Calculated properties

When the reaction Rh(EtCp)(cod)* → Rh(cod)* + (EtCp)* on Rh(111) precovered with 5.7 CO per nm² (1.57 nm² cell, cod: 1,5-cyclooctadiene) is calculated with rev-vdW-DF2 (remark: this method missed its lab check on clean surfaces' barriers; the saddle is mainly another motion than the bond's breaking), the intrinsic activation energy of the surface step, from the adsorbed reactant is 0.30 eV.
When MoO2I2(ads) → MoOI2(ads) + O(ads) on Mo(110) at a CO precoverage of 10.7 nm⁻² (simulation cell of 1.12 nm² in the surface plane) is calculated with optB88-vdW//rev-vdW-DF2 (remark: the same calculation in rev-vdW-DF2 missed its lab check on clean surfaces' barriers; the layer rearranges into a higher form than its reference, and a lower one may exist; the saddle has no imaginary mode on a rigid slab), the intrinsic activation energy of the surface step, from the adsorbed reactant is 0.74 eV.